{"formula": "monoclinic Ca3Ga2Ge4", "sg": "No. 12", "xc": "PBEsol", "near-Fermi-level density of states (DOS, window half-width ≈ 0.4 eV) [states/eV per atom]": 0.236}
{"formula": "hexagonal Zr5In", "sg": "No. 189", "case": "Pb_{In} center, 1 of 6 replaced", "xc": "MS-B86bl", "near-Fermi-level density of states (DOS, window half-width ≈ 0.4 eV) [states/eV per atom]": 1.010}
{"formula": "Au2Cu", "sg": "Pnma", "case": "(100) surface, 8.3 Å film", "xc": "r2SCAN", "remark": "doubtful: it includes the strain energy of another functional's geometry", "surface energy [J/m^2]": 1.2}
{"formula": "tetragonal Y5SiSe4(100)", "sg": "No. 87", "case": "film thickness 18.1 Å", "xc": "r2SCAN+SOC", "remark": "doubtful: it includes the strain energy of another functional's geometry", "surface energy [J/m^2]": 1.0}
{"formula": "orthorhombic Fe2NiTe2", "sg": "No. 72", "case": "2D sheet, 2-layer-thick film", "xc": "r2SCAN+rVV10", "work function Φ [eV]": 4.3}
{"formula": "orthorhombic Zr2TiRh3(001)", "sg": "No. 71", "case": "film thickness 14.6 Å", "xc": "HSE06", "work function Φ [eV]": 4.0}
{"formula": "Sc6CuAuAl4", "sg": "I4/mmm", "xc": "HSE06", "E_f [eV per atom]": -0.5}
{"formula": "tetragonal Ti2Pt2AlSb", "sg": "No. 122", "xc": "MS0", "theoretical band gap Eg [eV]": 1.1}
{"formula": "tetragonal Y4AgIn", "sg": "No. 123", "case": "Pt_{Ag} center, 1 of 4 replaced", "xc": "MS-PBEl", "remark": "doubtful: it includes the strain energy of another functional's geometry", "substitution energy E_sub [eV]": -1.7}
{"formula": "monoclinic Li3Ba2TaN4(001)", "sg": "No. 15", "case": "film thickness 9.6 Å", "xc": "HSE06", "theoretical band gap Eg [eV]": 1.9}
{"formula": "rhombohedral MoBiF6", "sg": "No. 148", "xc": "AM05", "largest atomic spin magnetic moment [μ_B]": 2.538}
{"formula": "orthorhombic ordered Ta1.5Nb2.5W3", "sg": "No. 38", "xc": "PBEsol", "remark": "doubtful: it relaxed to a cell whose proportions differ from the given one's by over 8%", "near-Fermi-level density of states (DOS, window half-width ≈ 0.4 eV) [states/eV per atom]": 0.794, "mixing enthalpy with respect to I4/mmm Ta4W3 and I4/mmm Nb4W3 [meV/atom]": 0.442}